Simulation summary

According to a fit to the RPA's screening (on r²SCAN's bands), zincblende ZnPo has a range-separation parameter of 1.14 Å⁻¹. According to a fit to the RPA's screening (on r²SCAN's bands), LiAl3SiAs2 (space group #156) has a range-separation parameter of 1.17 Å⁻¹. At the a fit to the RPA's screening (on r²SCAN's bands) level, GeOsS (space group #31) shows a range-separation parameter of 1.44 Å⁻¹. According to a fit to the RPA's screening (on r²SCAN's bands), VO2F (space group #14) has a range-separation parameter of 1.25 Å⁻¹.